First-principles data

When the (010) facet of Y₇In₃N₂ (Cmmm) is calculated with RPBE (remark: on (010), next to Y, at a higher saddle than the lowest, with the bond at 1.29 Å), the DFT-RPBE transition state energy for dissociative chemisorption of N₂ is 0.887 eV. When the (102) facet of CaIrAl₄Si₂ (P4/mmm) is calculated with RPBE (remark: on (102), next to Al and Si, at a higher saddle than the lowest, with the bond at 1.31 Å), the DFT-RPBE transition state energy for dissociative chemisorption of N₂ is 1.955 eV. When the (101̄0) facet of GaHf₃N₂ (P6₃/mmc) is calculated with RPBE (remark: on (10−10), next to Ga and Hf, at a higher saddle than the lowest, with the bond at 1.95 Å), the DFT-RPBE transition state energy for dissociative chemisorption of N₂ is 1.14 eV.